binary-encounter-Bethe (BEB) theory on Hartree-Fock orbitals with an ωB97M-V threshold gives gaseous TeOBr2 (name: dibromooxotellurium) (remark: not checked against measurements) a σ_ion (total, electron impact, 100 eV) of 12.1 Å², a σ_ion (total, electron impact, 200 eV) of 9.40 Å², a σ_ion (total, electron impact, 500 eV) of 5.39 Å² and a σ_ion (total, electron impact, 1000 eV) of 3.24 Å².
binary-encounter-Bethe (BEB) theory on Hartree-Fock orbitals with an ωB97M-V threshold predicts that gaseous SnF4(AsH3) (name: (arsine)tetrafluorotin) (remark: not checked against measurements) has a σ_ion (total, electron impact, 100 eV) of 10.4 Å², a σ_ion (total, electron impact, 200 eV) of 9.08 Å², a σ_ion (total, electron impact, 500 eV) of 5.77 Å² and a σ_ion (total, electron impact, 1000 eV) of 3.61 Å².
binary-encounter-Bethe (BEB) theory on Hartree-Fock orbitals with an ωB97M-V threshold gives gaseous TiCl3(OH) (name: trichloro(hydroxo)titanium) (remark: not checked against measurements; Hartree-Fock's electronic state may differ from DFT's) a σ_ion (total, electron impact, 100 eV) of 13.0 Å², a σ_ion (total, electron impact, 200 eV) of 10.5 Å², a σ_ion (total, electron impact, 500 eV) of 6.20 Å² and a σ_ion (total, electron impact, 1000 eV) of 3.78 Å².
binary-encounter-Bethe (BEB) theory on Hartree-Fock orbitals with an ωB97M-V threshold gives gaseous SF5 (name: sulfur pentafluoride) (remark: not checked against measurements) a σ_ion (total, electron impact, 100 eV) of 6.80 Å², a σ_ion (total, electron impact, 200 eV) of 6.54 Å², a σ_ion (total, electron impact, 500 eV) of 4.47 Å² and a σ_ion (total, electron impact, 1000 eV) of 2.88 Å².
binary-encounter-Bethe (BEB) theory on Hartree-Fock orbitals with an ωB97M-V threshold predicts that gaseous MoO2Cl2(py) (name: dichlorodioxo(pyridine)molybdenum) (remark: not checked against measurements; Hartree-Fock's electronic state may differ from DFT's) has a σ_ion (total, electron impact, 100 eV) of 22.6 Å², a σ_ion (total, electron impact, 200 eV) of 18.5 Å², a σ_ion (total, electron impact, 500 eV) of 11.1 Å² and a σ_ion (total, electron impact, 1000 eV) of 6.82 Å².